Simulation summary

Calculations on rhombohedral MnO (R-3m) (-3.6% biaxial strain in the (0001) plane, other dimensions held) with PBEsol yield a max. Γ phonon freq. (computed cell) of 464.4 cm^-1, a maximum site-projected spin moment of 3.881 Bohr magnetons and a strain energy per atom of 37.31 meV per atom. In the lab, unstrained MnO (NaCl type, rhombohedrally distorted, R-3m) shows an ordered moment of 4.7 μB (for Mn). With r²SCAN+rVV10, we obtain for trigonal Nb2Pt2Se5Te3 (P3m1) a formation energy per atom of -0.55 eV per atom. Calculations on rhombohedral TlInMnSnI6 (R3) with LDA yield a formation energy per atom of -0.88 eV per atom. With MEAM (force field), we obtain for tetragonal CrNi5 (P4/mmm) (remark: without LO-TO splitting) a highest phonon wavenumber at q = 0 (without LO–TO splitting) of 309 cm^-1.